Calculated properties

We ran r²SCAN+rVV10 on polar orthorhombic (Pca21) Hf$_{0.5}$Zr$_{0.5}$O$_2$ with Y on 6.25% of the cation sites and W on 3.12% of the cation sites (stress-free, one quasi-random Zr15Hf14Y2WO64 cell, uniform polarization reversal through the tetragonal structure) and found that its average relative displacement of anions and cations on polarization reversal is 0.567 angstrom and its path-averaged effective charge of an anion is -1.96 e.

We ran r²SCAN+rVV10 on polar orthorhombic (Pca21) ZrO2 with uncompensated vacancies on 3.12% of the O sites ((111) film at -2% biaxial strain, Zr32O62 cell, uniform polarization reversal through the tetragonal structure) and found that its average relative displacement of anions and cations on polarization reversal is 0.655 angstrom and its path-averaged effective charge of an anion is -1.98 e.

We ran r²SCAN+rVV10 on vacancy-compensated Y-doped Pca2₁ HfO$_2$, Y on 6.25% of cation sites and vacancies on 1.56% of O sites ((111) film at 0% biaxial strain, one quasi-random Hf30Y2O63 cell, uniform polarization reversal with the polar and spacer layers swapping roles) and found that its average relative displacement of anions and cations on polarization reversal is 0.537 angstrom and its path-averaged effective charge of an anion is -1.95 e.

When vacancy-compensated Zn-doped Pca2₁ Hf$_{0.5}$Zr$_{0.5}$O$_2$, Zn on 3.12% of cation sites and vacancies on 1.56% of O sites ((111) film at 0% biaxial strain, one quasi-random Zr16Hf15ZnO63 cell, uniform polarization reversal with the polar and spacer layers swapping roles) is calculated with r²SCAN+rVV10, the average relative displacement of anions and cations on polarization reversal is 0.546 angstrom and the path-averaged effective charge of an anion is -1.96 e.